Calculated properties

According to SOGGA11, Ce2Pt4ZnSn3 (P-4m2, #115) (-1.5% (110) biaxial strain) has a calculated band gap of 0.00 eV. At the PBEsol+DMFT level, RuNi2Pt2Pd (P4/mmm, #123) (+1% (001) biaxial strain) shows a calculated band gap of 0.00 eV. According to AM05, Rh4PtSi2 (R-3m, #166) (lattice fixed to that of Rh4NiSi2) has a calculated band gap of 0.00 eV. According to HSE06 hybrid DFT, B6NP5 (Pmm2, #25) (+1.5% (001) biaxial strain) has a calculated band gap of 1.64 eV.